Crystal & Symmetry & System & Theory & Remark & Result \\
\hline
SiC & P6$_3$mc, No. 186 & substitutional N on the C site at the C-core vacancy-type Frank partial, polytype 4H, Burgers vector b = 1/4[0001], line sense ⟨11-20⟩, fault lying in (0001), best core structure located, defects 12.3 Å apart along the core & r2SCAN & this method missed its lab check in Si & E$_b$ to the dislocation (q = +1, E$_b$ > 0 attractive) 0.82 eV \\
Si & Fd-3m, No. 227 & Au substituting for Si at an undissociated screw dislocation, Burgers vector 1/2⟨110⟩, line along ⟨110⟩, core structure: glide set, reconstructed with a double period, one defect per 15.4 Å of line & r2SCAN & this method missed its lab check & E$_b$ to the dislocation (q = 0, E$_b$ > 0 attractive) 1.57 eV; E$_b$ to the dislocation (q = +1, E$_b$ > 0 attractive) 1.63 eV; E$_b$ to the dislocation (q = -1, E$_b$ > 0 attractive) 1.64 eV \\
GaAs & F-43m, No. 216 & As vacancy at the As-core Lomer dislocation, Burgers vector 1/2⟨110⟩, line along ⟨110⟩, glide plane (001), core structure: 5/7 ring, one defect per 16.0 Å of line & r2SCAN & this method missed its lab check in Si; includes the potential of a charged line, which depends on the cell; the crystal between the cell's cores is strongly sheared & E$_b$ to the dislocation (q = +1, E$_b$ > 0 attractive) 1.35 eV; E$_b$ to the dislocation (q = -1, E$_b$ > 0 attractive) 1.92 eV \\